First-principles data

Nb$_{2}$TaVN$_{4}$ (space group No. 156) | rev-vdW-DF2 | average DOS within approximately ±0.2 eV of the Fermi level: 0.138 states/eV per atom
BaCaNb2O6 (space group No. 123), at 10 GPa | DFT (PBEsol) | average DOS within approximately ±0.2 eV of the Fermi level: 0.231 states/eV per atom
Ni$_{2}$PtIrSi$_{4}$ (space group No. 6), ε_[001] = +0.5%, uniaxial | DFT (PBEsol) | average DOS within approximately ±0.2 eV of the Fermi level: 0.270 states/eV per atom | strain energy E$_{s}$: 0.200 meV atom⁻¹ | uniaxial stress σ (positive in tension): 0.946 GPa
AlTi$_{3}$Co$_{4}$ (space group No. 229) | DFT-LDA | average DOS within approximately ±0.2 eV of the Fermi level: 1.111 states/eV per atom | spin polarization P close to the Fermi level: 10.76 % | largest atomic spin magnetic moment: 0.265 μB
NbWCN (space group P3m1) | DFT-LDA | average DOS within approximately ±0.2 eV of the Fermi level: 0.147 states/eV per atom
Ga$_{2}$Fe$_{6}$C (space group No. 123), under biaxial strain of -1.2% in the (100) plane | DFT-LDA | average DOS within approximately ±0.2 eV of the Fermi level: 0.824 states/eV per atom | spin polarization P close to the Fermi level: -56.78 % | largest atomic spin magnetic moment: 2.217 μB
murashkoite (FeP), under biaxial strain of -1.5% in the (001) plane | DFT (PBE) (remark: doubtful) | average DOS within approximately ±0.2 eV of the Fermi level: 0.215 states/eV per atom | strain energy E$_{s}$: 6.545 meV atom⁻¹
ordered W$_{0.5}$Mo$_{0.5}$N (space group No. 164), ε_[0001] = +1.5%, uniaxial | PW91 | average DOS within approximately ±0.2 eV of the Fermi level: 0.462 states/eV per atom | Fermi-surface average of v$_{F}$: 7.153 10⁵ m/s